DFT results

| Crystal | Symmetry | Functional | Result |
|---|---|---|---|
| Ga2 Li2 Se1 Te3 | #5 | r2SCAN+rVV10 | hole effective mass m<sub>h</sub>* at 15° from [100] 0.24 mₑ; m<sub>h</sub>* (∥ b) 0.97 mₑ; effective mass of holes at 15° to the ab-plane normal 3.3 mₑ |
| Mo1 O6 Sr2 Zn1 | #12 | DFT (r2SCAN) | m<sub>h</sub>* (∥ b) 0.80 mₑ; hole effective mass m<sub>h</sub>* at 3° from [001] 0.96 mₑ; hole effective mass m<sub>h</sub>* at 3° from the (100) normal 1.4 mₑ |
| C<sub>12</sub>H<sub>12</sub>Cl<sub>2</sub>CuN<sub>8</sub>O<sub>8</sub> | #12 | r2SCAN+rVV10 | m<sub>h</sub>* (∥ b) 1.2 mₑ; a-axis hole effective mass 2.2 mₑ |
| K3 O6 Rh1 Sc2 | #12 | DFT (r2SCAN) | m<sub>h</sub>* (∥ b) 5.1 mₑ; hole effective mass m<sub>h</sub>* at 7° from [100] 5.1 mₑ; effective mass of holes at 7° to the ab-plane normal 12 mₑ |
| Ag1 Ho1 S4 Zr1 | #74 | DFT (r2SCAN) | a-axis hole effective mass 0.28 mₑ; c-axis hole effective mass 0.79 mₑ; m<sub>h</sub>* (∥ b) 2.2 mₑ |
| TlAs4O6I | P6/mmm | r2SCAN+rVV10 | valence-band hole effective mass within the ab plane 0.68 mₑ; c-axis hole effective mass 2.9 mₑ |
| Cs1 O8 Te3 Y1 | #148 | DFT (r2SCAN) | valence-band hole effective mass within the ab plane 3.4 mₑ; c-axis hole effective mass 6.1 mₑ |
| Ag1 Li3 Te6 U2 | #12 | r2SCAN+rVV10 | m<sub>h</sub>* (∥ b) 3.3 mₑ; hole effective mass m<sub>h</sub>* at 5° from the (100) normal 3.4 mₑ; hole effective mass m<sub>h</sub>* at 5° from [001] 12 mₑ |
| Ca1 Ge1 N2 | #122 | DFT (r2SCAN) | valence-band hole effective mass within the ab plane 2.0 mₑ; c-axis hole effective mass 0.49 mₑ |
| F6 Mo1 Zn1 | #12 | r2SCAN+U | effective mass of holes at 25° to the ab-plane normal 3.4 mₑ; m<sub>h</sub>* (∥ b) 5.9 mₑ; hole effective mass m<sub>h</sub>* at 5° to the [10−1] axis 6.2 mₑ |
| O8 Pa1 Sc1 V2 | #82 | DFT (r2SCAN) | valence-band hole effective mass within the ab plane 4.5 mₑ; c-axis hole effective mass 1.2 mₑ |
| Cl4 I2 K2 Te1 | #87 | r2SCAN+rVV10 | valence-band hole effective mass within the ab plane 1.3 mₑ; c-axis hole effective mass 0.98 mₑ |
| O3 Pt1 Sr1 | #186 | DFT (r2SCAN) | valence-band hole effective mass within the ab plane 4.3 mₑ; c-axis hole effective mass 1.2 mₑ |
| K1 La1 Li2 Sb2 | #164 | r2SCAN+rVV10 | valence-band hole effective mass within the ab plane 0.71 mₑ; c-axis hole effective mass 0.39 mₑ |
| Br6 Ga1 K1 U1 | #163 | r2SCAN+U | valence-band hole effective mass within the ab plane 3.6 mₑ |
| Cr1 Hf2 K2 S6 | #12 | DFT (r2SCAN) | m<sub>h</sub>* (∥ b) 3.1 mₑ; a-axis hole effective mass 4.6 mₑ |